According to r2SCAN+U, Ni(BF4)F (C2/c) has a number of 3d electrons per nickel atom in filled states of 8.1, a barycentre of the filled part of the Ni 3d band referenced to the valence band edge Ev of -2.05 eV, a number of 2p electrons per boron atom in filled states of 0.8, a barycentre of the filled part of the B 2p band referenced to the valence band edge Ev of -6.73 eV, a number of 2p electrons per fluorine atom in filled states of 5.6 and a barycentre of the filled part of the F 2p band referenced to the valence band edge Ev of -4.01 eV. At the r²SCAN level, BaCa2Mg2Ga2 (R-3m) shows a minimum magnesium–gallium bond distance d_min of 2.85 angstrom, a minimum calcium–gallium bond distance d_min of 3.15 angstrom and a minimum barium–magnesium bond distance d_min of 3.78 angstrom.